Simulation summary

ytterbium iridium germanide (Yb2IrGe2) (C2/m, No. 12) | r2SCAN | magnetization 0.078 T | DOS spin polarization at E_F -75 %
K4Pu2Br9 (P-3c1) | r2SCAN+U | magnetization 0.22 T
EuCuOSe (P4/nmm, No. 129) | r2SCAN | magnetization 1.02 T | DOS spin polarization at E_F 70 %
Zn3FeCr8S16 (R3m) | r2SCAN | magnetization 0.33 T
AgZrTiS4 (Imm2) | r2SCAN | magnetization 0.072 T | DOS spin polarization at E_F 61 %
fluorite-type AmO2 | r2SCAN | magnetization 1.50 T | DOS spin polarization at E_F 100 %
barium zinc germanide (Ba2Zn2Ge) (C2/m, No. 12) | r2SCAN | magnetization 0.013 T | DOS spin polarization at E_F -12 %
europium zirconium sulfide (EuZr4S8) (R-3m, No. 166) | r2SCAN | magnetization 0.24 T | DOS spin polarization at E_F 11 %
Co2Pt9Zn (P4/mmm) | r2SCAN | magnetization 0.39 T | DOS spin polarization at E_F -1 %
LaSc2Ag intermetallic (P4mm, No. 99) | r2SCAN | magnetization 0.16 T | DOS spin polarization at E_F -15 %
thallium copper manganese bromide (TlCuMnBr6) (P312, No. 149) | r2SCAN+U+rVV10 | magnetization 0.25 T | DOS spin polarization at E_F -73 %
titanium vanadium fluoride (TiVF6) (R-3, No. 148) | r2SCAN+U | magnetization 0.32 T
C8H14CoO12 (P-1, No. 2) | r2SCAN+U+rVV10 | magnetization 0.12 T
Y3Ni2 intermetallic (Cmmm, No. 65) | r2SCAN | magnetization 0.061 T | DOS spin polarization at E_F -3 %
rubidium potassium plutonium bromide (RbK2PuBr6) (P21/c, No. 14) | r2SCAN+U | magnetization 0.15 T
CrBr2·2H2O (C2/m, No. 12) | r2SCAN+U+rVV10 | magnetization 0.37 T